Calculated properties

| crystal | space group | case | theory | average volume per atom [Å3/atom] |
|---|---|---|---|---|
| Hg$_{3}$Zn$_{3}$S$_{5}$Se | P3m1 | -2% biaxial strain in the (0001) plane | MACE-MPA-0+D3(BJ) (machine-learned potential) | 22.5 |
| WMo2VS8 | Imm2 | -3.6% biaxial strain in the (010) plane | rev-vdW-DF2 | 16.6 |